Simulation summary

Q: What does r2SCAN-D4//ωB97X-D3(BJ) give for the gas-phase dissociative electron attachment e⁻ + IrCp(CO)(PMe3) → Ir(CO)(PMe3) + Cp⁻ (remark: not checked against measurements)?
A: The thermochemical reaction threshold ΔE(0 K) is 2.22 eV.

Task: estimate the ωB97M-V//ωB97X-D3(BJ) result for the gas-phase dissociative electron attachment e⁻ + SiF3(NEtMe) → SiF2(NEtMe)⁻ + F (remark: not checked against measurements).
Answer: thermochemical reaction threshold ΔE(0 K) 5.11 eV

Task: estimate the B2GP-PLYP-D3(BJ)//ωB97X-D3(BJ) result for AsFCl⁺ formation from gas-phase AsFCl<sub>2</sub> (e⁻ + AsFCl<sub>2</sub> → AsFCl⁺ + Cl + 2e⁻) (remark: not checked against measurements).
Answer: thermochemical reaction threshold ΔE(0 K) 12.04 eV

Task: estimate the CCSD(T)//ωB97X-D3(BJ) result for the gas-phase dissociative electron attachment e⁻ + IrCl(CO)3 → Ir(CO)3 + Cl⁻ (remark: not checked against measurements).
Answer: thermochemical reaction threshold ΔE(0 K) 0.49 eV

Q: What does ωB97M-V//ωB97X-D3(BJ) give for the gas-phase dissociative electron attachment e⁻ + BMe(OMe)2 → BMe(OMe) + OCH3⁻ (remark: not checked against measurements)?
A: The thermochemical reaction threshold ΔE(0 K) is 4.29 eV.

Q: What does ωB97M-V//ωB97X-D3(BJ) give for the gas-phase electron-impact dissociative ionization BHCl<sub>2</sub> + e⁻ → Cl⁺ + BHCl + 2e⁻ (remark: not checked against measurements)?
A: The thermochemical reaction threshold ΔE(0 K) is 18.28 eV.

Q: What does ωB97M-V//ωB97X-D3(BJ) give for the gas-phase dissociative ionization e⁻ + InCl2(OSiMe3) → InCl(OSiMe3)⁺ + Cl + 2 e⁻ (remark: not checked against measurements)?
A: The thermochemical reaction threshold ΔE(0 K) is 11.22 eV.

Q: What does PBE0-D3(BJ)//ωB97X-D3(BJ) give for the gas-phase dissociative ionization e⁻ + Pd(allyl)(OH) → Pd(allyl) + OH⁺ + 2 e⁻ (remark: not checked against measurements)?
A: The thermochemical reaction threshold ΔE(0 K) is 16.25 eV.

Task: estimate the B2GP-PLYP-D3(BJ)//ωB97X-D3(BJ) result for the gas-phase ion-pair formation e⁻ + Ti(CH2SiMe3)Cl3 → Ti(CH2SiMe3)Cl2⁺ (rearranged) + Cl⁻ + e⁻ (remark: not checked against measurements).
Answer: thermochemical reaction threshold ΔE(0 K) 7.40 eV

Task: estimate the ωB97M-V//ωB97X-D3(BJ) result for the gas-phase ion-pair formation e⁻ + CF3COOH → CF3CO⁺ + OH⁻ + e⁻ (parent molecule: trifluoroacetic acid) (remark: not checked against measurements).
Answer: thermochemical reaction threshold ΔE(0 K) 11.51 eV

Q: What does PBE0-D3(BJ)//ωB97X-D3(BJ) give for the gas-phase ion-pair formation e⁻ + MoCpH(CO)2 → MoCp(CO)2⁺ + H⁻ + e⁻ (remark: not checked against measurements; a ground state's spin is unsure)?
A: The thermochemical reaction threshold ΔE(0 K) is 8.96 eV.

Task: estimate the B2GP-PLYP-D3(BJ)//ωB97X-D3(BJ) result for the gas-phase dissociative ionization e⁻ + Se(NEtMe)(OH) → Se(NEtMe) + OH⁺ + 2 e⁻ (remark: not checked against measurements).
Answer: thermochemical reaction threshold ΔE(0 K) 15.44 eV

Q: What does B2GP-PLYP-D3(BJ)//ωB97X-D3(BJ) give for the gas-phase dissociative ionization e⁻ + Hf(NMe2)3 → Hf(NMe2)2 + NMe2⁺ + 2 e⁻ (remark: not checked against measurements; a ground state's spin is unsure; the ion is taken intact, though it has a lower isomer)?
A: The thermochemical reaction threshold ΔE(0 K) is 12.60 eV.

Q: What does B2GP-PLYP-D3(BJ)//ωB97X-D3(BJ) give for CH<sub>2</sub>Cl⁺ formation from gas-phase CH<sub>2</sub>Cl<sub>2</sub> (e⁻ + CH<sub>2</sub>Cl<sub>2</sub> → CH<sub>2</sub>Cl⁺ + Cl + 2e⁻) (remark: this method's mean absolute error is over its lab check's limit)?
A: The thermochemical reaction threshold ΔE(0 K) is 11.96 eV.

Task: estimate the PBE0-D3(BJ)//ωB97X-D3(BJ) result for the gas-phase electron-impact dissociative ionization CHCl<sub>2</sub>Br + e⁻ → H⁺ + CCl<sub>2</sub>Br + 2e⁻.
Answer: thermochemical reaction threshold ΔE(0 K) 17.39 eV

Q: What does CCSD(T)//ωB97X-D3(BJ) give for electron-impact polar dissociation of W(C<sub>6</sub>H<sub>6</sub>) gas to W⁻ + C<sub>6</sub>H<sub>6</sub>⁺ (remark: not checked against measurements; some of this molecule's thresholds have a large triples correction; a ground state's spin is unsure)?
A: The thermochemical reaction threshold ΔE(0 K) is 10.28 eV.

Q: What does r2SCAN-D4//ωB97X-D3(BJ) give for the gas-phase dissociative electron attachment e⁻ + CF3CF2CHF2 → CHF2CFCF3 + F⁻ (parent molecule: 1,1,1,2,2,3,3-heptafluoropropane) (remark: not checked against measurements)?
A: The thermochemical reaction threshold ΔE(0 K) is 1.53 eV.

Q: What does PBE0-D3(BJ)//ωB97X-D3(BJ) give for the gas-phase ion-pair formation e⁻ + RuCp(CO) → Ru(CO)⁺ + Cp⁻ + e⁻ (remark: not checked against measurements)?
A: The thermochemical reaction threshold ΔE(0 K) is 9.33 eV.

Task: estimate the PBE0-D3(BJ)//ωB97X-D3(BJ) result for the gas-phase ion-pair formation e⁻ + HfCl4(NCMe) → HfCl3(NCMe)⁺ + Cl⁻ + e⁻ (NCMe: acetonitrile) (remark: not checked against measurements).
Answer: thermochemical reaction threshold ΔE(0 K) 6.96 eV

Task: estimate the ωB97M-V//ωB97X-D3(BJ) result for the gas-phase dissociative ionization e⁻ + tBuOH → OtBu + H⁺ + 2 e⁻ (parent molecule: tert-butanol).
Answer: thermochemical reaction threshold ΔE(0 K) 17.90 eV

Task: estimate the B2GP-PLYP-D3(BJ)//ωB97X-D3(BJ) result for the gas-phase dissociative ionization e⁻ + RuH2(CO) → RuH2 + CO⁺ + 2 e⁻ (remark: not checked against measurements).
Answer: thermochemical reaction threshold ΔE(0 K) 16.75 eV

Task: estimate the PBE0-D3(BJ)//ωB97X-D3(BJ) result for the gas-phase dissociative electron attachment e⁻ + CoCl2(PMe3) → CoCl(PMe3) + Cl⁻ (remark: not checked against measurements).
Answer: thermochemical reaction threshold ΔE(0 K) 0.13 eV

Q: What does B2GP-PLYP-D3(BJ)//ωB97X-D3(BJ) give for the Cl-loss channel forming ScCl<sub>2</sub>(AsH<sub>3</sub>)⁻ in DEA to gaseous ScCl<sub>3</sub>(AsH<sub>3</sub>) (remark: not checked against measurements; a ground state's spin is unsure)?
A: The thermochemical reaction threshold ΔE(0 K) is 4.62 eV.

Task: estimate the PBE0-D3(BJ)//ωB97X-D3(BJ) result for the gas-phase ion-pair formation e⁻ + AlCl2(NMe3) → AlCl2⁻ + NMe3⁺ + e⁻ (remark: not checked against measurements).
Answer: thermochemical reaction threshold ΔE(0 K) 6.75 eV